crystal & system & functional & remark & result \\
\hline
(2×1)-reconstructed Ge(100) surface with one Ge–SH and one Ge–H per dimer, all Ge–SH on the same side of the row & Zn atom (in C2H5Zn; bonded to C, and to 2 S of the surface) of the adsorbed product of the step S-H* + ZnEt2 → S-ZnEt* + C2H6, θ = 0.78 nm⁻² & r²SCAN on r²SCAN+rVV10 geometries & the product may have lower forms & net Bader charge of the zinc atom in the ground state 0.81 e; QTAIM charge of Zn in the presence of the core hole, including the hole's charge 1.30 e; gain in QTAIM electron population of the adsorbate due to the core hole (exaggerates the charge transfer) 0.35 \\
hydroxylated wurtzite ZnO(0001), with 5.6 bridging OH per nm² & surface Zn atom (bonded to 3 O, and to C of the adsorbate; 1.0 Å below the adsorbate-free surface's top heavy atom) beside reacted ZnEt2 (split into C2H5Zn (on O) and C2H5 (on Zn)), coverage 0.92 per nm² & r²SCAN on r²SCAN+rVV10 geometries & the slab has an unscreened polarization field; other products may be lower & net Bader charge of the zinc atom in the ground state 1.09 e; QTAIM charge of Zn in the presence of the core hole, including the hole's charge 1.65 e \\